First-principles data

formula; case; theory; remark; result
amorphous Si₃N₄, surface groups: 4.3 NH₂/nm² + 4.3 NH/nm²; "reaction N-[C2H6ClSi]* + MoCl5 → N-MoCl4* + [C2H6ClSi]Cl at a full inhibitor layer of dichlorodimethylsilane (bound by SiMe2Cl2 + H* → SiC2H6Cl* + HCl; 2.6 per nm²), less one molecule per cell,, lateral cell area 1.16 nm², under 10 Pa of gas"; transition-state theory on HSE06-D3(BJ)//r2SCAN+rVV10; "not checked against measurements; a structure isn't fully relaxed; from a constrained structure, not a true saddle; its edge-sharing tetrahedra may be unusually reactive; one patch of a glass that a learned potential made; the slab has a lower form; with estimated vibrations"; log10[k(400 °C)/s⁻¹] for the adsorbed precursor state reacting -21.3
a-SiO₂ with an OH site density of 4.1 sites/nm²; "reaction O-H* + RuO4 → O-RuO3(OH)* at a full inhibitor layer of 2,2,6,6-tetramethyl-3,5-heptanedione (enol) (bound by Hthd + OH* → C11H19O2* + H2O; 1.4 per nm²), lateral cell area 1.45 nm², under 10 Pa of gas"; transition-state theory on optB88-vdW//r2SCAN+rVV10; "not checked against measurements; one patch of a glass that a learned potential made; the reference layer relaxed to a lower form; the slab has a lower form; with estimated vibrations"; log10[k(250 °C)/s⁻¹] for the adsorbed precursor state reacting -1.1